First-principles data

When the reaction CH2CHCH2O* → CH2CHCHO* + H* on Ni(111) is calculated with optB88-vdW//rev-vdW-DF2 (remark: not checked against measurements), the reaction energy with each species adsorbed separately is -0.41 eV.
We ran rev-vdW-DF2 on the elementary step HCOOH* → CHOH* + O* on Cl-covered Ru(0001) with 5.9 preadsorbed Cl atoms per nm² (1.02 nm² cell) (remark: not checked against measurements; an adsorbed state may be short-lived) and found that its reaction energy with each species adsorbed separately is 0.16 eV.
We ran r2SCAN+rVV10//rev-vdW-DF2 on the reaction Cu(hfac)2* + O* → Cu(hfac)* + CF3C(O)2CHC(CF3)O* on Cu(111) (hfac: hexafluoroacetylacetonate) (remark: this method puts whole depositions too far uphill) and found that its reaction energy with each species adsorbed separately is -0.22 eV.
We ran RPBE//rev-vdW-DF2 on the bond-breaking step HCHO* → HCO* + hydrogen adatom on molybdenum (110) with a preadsorbed CO density of 12.5 nm⁻² (1.12 nm² cell) (remark: not checked against measurements) and found that its reaction energy with each species adsorbed separately is -0.15 eV.
When the bond-breaking step that turns adsorbed CoH(PF3)2 into adsorbed Co(PF3)2 plus hydrogen adatom on Co/Si-terminated CoSi2(110) is calculated with optB88-vdW//rev-vdW-DF2 (remark: this method puts whole depositions too far uphill), the reaction energy with each species adsorbed separately is 0.05 eV.
When the reaction RhCl(CO)2* + Si* → Rh(CO)2* + SiCl* on Rh(100) is calculated with r2SCAN+rVV10//rev-vdW-DF2 (remark: this method puts whole depositions too far uphill), the reaction energy with each species adsorbed separately is -0.21 eV.
When the etch step (*Ge)SiCl3 + H(g) → *Ge• + SiHCl3(g) (H• breaking the last Si-Ge back bond, from the Si side) on Ge(111), with one H on each top Ge atom (1.25 nm² cell) is calculated with r2SCAN+rVV10 (remark: not checked against measurements), the reaction energy from the separated reactants to the separated products is -1.04 eV, the ΔE from separated reactants to adsorbed products, prior to desorption is -1.35 eV and the product desorption energy is 0.31 eV.
When the reaction Si-O + HCl → Si-Cl + H-O of one molecule with one Si-O bond in amorphous SiO2 of low density (at one 1.62 Å bond picked as typical, with the attacked Si bonded to 4 O, and the leaving O to 2 Si at an angle of 129° to the bond) is calculated with r2SCAN+rVV10 (remark: this method missed its lab check on reaction energies; the glass is a bond-switching model), the net reaction energy E_rxn (reference: molecule in vacuum and empty glass matrix, negative values favorable) is 0.98 eV.
When the reaction H2O(g) + C2H5* → OH* + C2H6(g) (exchange with a surface group; the molecule's H atom bonds to the surface group's C atom, and the rest of the molecule stays on the surface) at a surface Al atom on otherwise uncovered (10-10) surface of AlN (a neighbouring N bears H, 1.23 nm² cell) is calculated with HSE06-D3(BJ)//r2SCAN+rVV10 (remark: not checked against measurements), the reaction energy from separated reactants to separated products is -1.07 eV.
When the reaction MoO(OH)Cl2* + H* → MoOCl2* + H2O* on Si-terminated Mo5Si3(110) is calculated with r2SCAN+rVV10//rev-vdW-DF2 (remark: this method puts whole depositions too far uphill; a bond is so stretched that an adsorbate may be little more than its pieces), the reaction energy with each species adsorbed separately is 1.00 eV.
We ran RPBE//rev-vdW-DF2 on AlCl2* dissociation to AlCl* and Cl* on the Al/Co-terminated CoAl(110) surface at a preadsorbed P coverage of 5.5 nm⁻² (0.91 nm² cell) (remark: this method puts whole depositions too far uphill; the program warned about an electronic state; may include the slab's own magnetism) and found that its reaction energy with each species adsorbed separately is 0.84 eV.
We ran r2SCAN+rVV10//rev-vdW-DF2 on the dissociation of adsorbed BF3 into adsorbed BF2 and F on Ir(100) (remark: not checked against measurements) and found that its reaction energy with each species adsorbed separately is 0.29 eV.
We ran HSE06-D3(BJ)//r2SCAN+rVV10 on the ligand transfer F* + SiCl2(CH3)2 → Cl* + SiFCl(CH3)2, which hands Cl to a top Sc atom (originally bonded to 6 F) on sixfold-coordinated site on ScF3(100) (1.62 nm² cell) (remark: not checked against measurements; other bonds change too) and found that its reaction energy from the most strongly bound state found to the separated products is 1.30 eV.
When the reaction O-H* + Sn(NMe2)4 → O-Sn(NMe2)3* + HNMe2 (first ligand exchange) on monoclinic ZrO2(-111) hydroxylated to 4.5 bridging OH/nm² (1.33 nm² cell) is calculated with rev-vdW-DF2//r2SCAN+rVV10 (remark: not checked against measurements), the reaction energy from separated reactants to separated products is -1.56 eV, the reaction energy from separated reactants to separated products at the most favorable site found is -2.40 eV, the reaction energy ΔEr before product desorption, referenced to the separated reactants is -2.01 eV and the desorption energy of the gas-phase product is 0.45 eV.
We ran RPBE//rev-vdW-DF2 on CH3C* → CH2C* + H* on θ-CuAl2(101) (Al/Cu-terminated) (remark: not checked against measurements; the surface itself rearranges) and found that its reaction energy with each species adsorbed separately is 0.22 eV.
We ran RPBE//rev-vdW-DF2 on the reaction Cu(dmap)2* → Cu(dmap)* + dmap* on Al/Cu-terminated η2-CuAl(001) (axes b < c < a) (dmap: 1-dimethylamino-2-propoxide) (remark: this method puts whole depositions too far uphill) and found that its reaction energy with each species adsorbed separately is -1.02 eV.
When the reaction CH3* + H* → CH4(g) (recombinative desorption) at two top atoms that face each other across a trough (In-CH3 and N-H) on otherwise uncovered (10-10) surface of InN (1.61 nm² cell) is calculated with rev-vdW-DF2//r2SCAN+rVV10 (remark: not checked against measurements), the energy of reaction to the separated products is 1.07 eV, the reaction energy to the adsorbed products, before desorption is 0.89 eV and the desorption energy of the gaseous product is 0.18 eV.
When the reaction SiBr3CH3* → SiBr3* + CH3* on Si-terminated ZrSi2(021) (axes c < a < b) is calculated with optB88-vdW//rev-vdW-DF2 (remark: not checked against measurements), the reaction energy with each species adsorbed separately is -1.10 eV.
We ran rev-vdW-DF2 on the reaction Ti(N(CH3)2)2Cl2* + SiCl3* → Ti(N(CH3)2)2Cl* + SiCl4* on Si/Ti-terminated Ti5Si3(0001) (remark: this method puts whole depositions too far uphill; the program warned about an electronic state) and found that its reaction energy with each species adsorbed separately is 1.07 eV.
We ran RPBE//rev-vdW-DF2 on the reaction CH3C* → CH3* + C* on Al-terminated D023-ZrAl3(110) (remark: not checked against measurements) and found that its reaction energy with each species adsorbed separately is 0.32 eV.
We ran r2SCAN+rVV10//rev-vdW-DF2 on the reaction EtCpH* → (EtCp)* + H* on Ni/Si-terminated NiSi(111) precovered with 1.9 (EtCp) per nm² (1.54 nm² cell, EtCpH: 1-ethylcyclopentadiene) (remark: not checked against measurements) and found that its reaction energy with each species adsorbed separately is -0.59 eV.
When the dissociation of adsorbed SiH2 into adsorbed SiH and H on Pt(111) is calculated with r2SCAN+rVV10//rev-vdW-DF2 (remark: not checked against measurements), the reaction energy with each species adsorbed separately is -1.11 eV.
We ran RPBE//r2SCAN+rVV10 on the ligand transfer F* + Hacac → acac* + HF, which hands acac to a top Ga atom (originally bonded to 5 F) on amorphous GaF3 (a-GaF3) (1.39 nm² cell) (remark: not checked against measurements; one site of one small amorphous model; other bonds change too; the product has a lower form) and found that its reaction energy from the separated reactants to the separated products is 0.56 eV and its product desorption energy is 0.65 eV.
We ran PBE0-D3(BJ) on r2SCAN+rVV10 geometries on the reaction Ta-N + HBr → Ta-Br + H-N of one molecule with one Ta-N bond in Ta3N5 in non-crystalline form (at one 2.04 Å bond picked as typical, with the attacked Ta bonded to 5 N, and the leaving N to 4 Ta at angles of 97°, 98° and 140° to the bond) (remark: the same calculation in r2SCAN+rVV10 missed its lab check on reaction energies; a learned potential made the glass; other bonds change too; the search is unsure in glasses with a metal; the molecule splits at another bond first; the attacked bond doesn't fully break) and found that its net reaction energy E_rxn (reference: molecule in vacuum and empty glass matrix, negative values favorable) is 1.73 eV.
We ran r2SCAN+rVV10//rev-vdW-DF2 on the elementary step AlHF* + * → AlF* + H* on Ni2Al3(10-11) with Al termination (remark: this method puts whole depositions too far uphill) and found that its reaction energy with each species adsorbed separately is -0.17 eV.
We ran r2SCAN+rVV10//rev-vdW-DF2 on Si3H8(ads) → SiH3SiH2SiH2(ads) + H(ads) on NbSi2(10-12) (Si termination, Si precoverage 13.7 nm⁻²) (1.53 nm² cell) (remark: not checked against measurements; the layer has a lower arrangement that the search missed) and found that its reaction energy with each species adsorbed separately is -1.12 eV.
We ran r2SCAN+rVV10//rev-vdW-DF2 on the reaction HI* → H* + I* on Ni-terminated δ-Ni2Si(100) (axes b < a < c) precovered with 6.7 I per nm² (1.05 nm² cell) (remark: not checked against measurements) and found that its reaction energy with each species adsorbed separately is -1.02 eV.
When the reaction Si-O + HF → Si-F + H-O of one molecule with one Si-O bond in amorphous La2Si2O7 (at one 1.66 Å bond picked as typical, with the attacked Si bonded to 4 O, and the leaving O to 2 Si at an angle of 118° to the bond) is calculated with r2SCAN on r2SCAN+rVV10 geometries (remark: the same calculation in r2SCAN+rVV10 missed its lab check on reaction energies; a learned potential made the glass; other bonds change too; the search is unsure in glasses with a metal; the attacked bond doesn't fully break), the net reaction energy E_rxn (reference: molecule in vacuum and empty glass matrix, negative values favorable) is 0.69 eV.
When the reaction SiH2Cl2* → SiHCl2* + H* on Si-terminated NiSi2(111) precovered with 8.7 Cl per nm² (1.15 nm² cell) is calculated with optB88-vdW//rev-vdW-DF2 (remark: not checked against measurements; the surface itself rearranges; an adsorbed state may be short-lived), the reaction energy with each species adsorbed separately is 0.95 eV.
We ran r2SCAN+rVV10//rev-vdW-DF2 on the elementary step AlCl2I* + * → AlClI* + Cl* on NiAl(100) with Al termination (remark: this method puts whole depositions too far uphill) and found that its reaction energy with each species adsorbed separately is -0.02 eV.
When the reaction B-O + HCl → B-Cl + H-O of one molecule with one B-O bond in borosilicate glass with four B to 15 Si (modelled as Si30B8O72) (at one 1.36 Å bond picked as typical, with the attacked B bonded to 3 O, and the leaving O to 1 B and 1 Si at an angle of 143° to the bond) is calculated with r2SCAN+rVV10 (remark: this method missed its lab check on reaction energies; the glass is a bond-switching model), the net reaction energy E_rxn (reference: molecule in vacuum and empty glass matrix, negative values favorable) is 0.60 eV.
When the reaction TiCpCl3* → Ti(cyclo[CCHCHCHCH])Cl3* + H* on Si/Ti-terminated C54-TiSi2(131) (axes a < b < c) is calculated with RPBE//rev-vdW-DF2 (remark: this method puts whole depositions too far uphill; an adsorbate's ring lies on the surface, and has nearly left its metal; close to its periodic image, so may depend on the cell's size), the reaction energy with each species adsorbed separately is 0.40 eV.